DFT results

MgZn7Se8 (space group F-43m), Ir on Zn's site, an ordered alloy, on the 4b site with 4 Se neighbours at a mean 2.47 Å by r2SCAN (remark: the spin is unsure) → unpaired electrons (charge +2) 1, unpaired electrons (charge +1) 2, unpaired electrons (charge 0) 3, unpaired electrons (charge -1) 2, local moment on the Ir atom (charge +2, in its PAW sphere) 0.55 μB, local moment on the Ir atom (charge +1, in its PAW sphere) 1.15 μB